Computed values

With rev-vdW-DF2, we obtain for NiO2 (space group R-3m) (remark: not checked against measurements) a ΔfG at T = 200 °C, harmonic, referenced to Ni(s) + O2(g) at p(O2) = 1 bar of -0.470 eV atom⁻¹, a ΔfG at T = 300 °C, harmonic, referenced to Ni(s) + O2(g) at p(O2) = 1 bar of -0.404 eV atom⁻¹ and a ΔfG at T = 400 °C, harmonic, referenced to Ni(s) + O2(g) at p(O2) = 1 bar of -0.339 eV atom⁻¹. With r2SCAN + a Boltzmann size-effect model, we obtain for Au (space group Fm-3m) ((110) top surface, current along [1-10], single crystal with fully diffuse surfaces) a thin-film resistivity at 295 K and 5 nm thickness of 10.9 μΩ cm, a thin-film resistivity at 295 K and 10 nm thickness of 7.04 μΩ cm and a thin-film resistivity at 295 K and 20 nm thickness of 4.94 μΩ cm. With ωB97M-V//ωB97X-D3(BJ), we obtain for the dissociative (e,2e) reaction of gas-phase WOCl4(OH2) leading to neutral WCl4(OH2) and the O⁺ ion (remark: not checked against measurements) a reaction threshold energy from thermochemistry at 0 K of 19.50 eV. Calculations on the gas-phase dissociation Zr(OMe)⁺ → Zr⁺ + OCH3 with ωB97M-V//ωB97X-D3(BJ) (remark: not checked against measurements; an atom's spin-orbit lowering may be too small) yield a dissociation energy at 0 K of 5.28 eV.